Calculated properties

We ran r2SCAN on monoclinic AlIn2N4Sc [C2/m] and found that its directionally averaged hole effective mass (harmonic mean) is 0.505 m₀.
When monoclinic Ag2BaS2SeSr [Cm] (3 GPa) is calculated with PBEsol, the theoretical band gap is 0.91 eV.
When cubic vanadium metal [Pm-3n] is calculated with r2SCAN, the near-Fermi-level density of states (DOS, window half-width ≈ 0.2 eV) is 1.146 states/eV per atom.
When orthorhombic LaPdSiZn2 [Imm2] is calculated with PBEsol, the near-Fermi-level density of states (DOS, window half-width ≈ 0.2 eV) is 0.529 states/eV per atom, the isotropic shear modulus μ (Hill approximation) is 36.57 GPa, the Hill-averaged Young's modulus is 98.10 GPa, the direction-averaged Drude plasma frequency is 4.697 eV, the mean ρ_0 × λ over crystal directions is 14.04 10⁻¹⁶ Ω m² and the isotropic Poisson ratio (VRH) is 0.341.
When monoclinic BiInS6Sb2 [Cm] is calculated with vdW-DF3-opt1, the theoretical direct band gap is 0.871 eV.
We ran SCAN on MgCu3B [Amm2] and found that its near-Fermi-level density of states (DOS, window half-width ≈ 0.2 eV) is 0.343 states/eV per atom.
When rhombohedral Al2Ga2N7Sc3 [R-3m] is calculated with TASK, the m_e* is 0.44 m₀.
We ran PET-OMAD-S (machine-learned potential) on trigonal Al3In3P2Sb4 [P3m1] and found that its volume per atom is 28.6 Å3/atom.
We ran LDA on rhombohedral BeSSe4Zn4 [R3m] (remark: doubtful: it includes the strain energy of another functional's geometry) and found that its ΔE_f is -0.71 eV atom⁻¹.
We ran WC on rhombohedral AlGa2O6Sc [R-3] and found that its directionally averaged hole effective mass (harmonic mean) is 2.352 m₀.
We ran PET-MAD-S 1.6 (machine-learned potential) on cubic MgSe4Zn3 [P-43m] and found that its longitudinal wave velocity of the polycrystalline aggregate is 4.416 km/s, its transverse wave speed c_T in a polycrystalline solid is 2.355 km/s and its θ_D from the mean sound velocity is 273.2 K.
When rhombohedral GeSb2Se4 [R-3m] (1 GPa) is calculated with rVV10 (remark: without LO-TO splitting), the top zone-centre optical mode is 196 cm-1.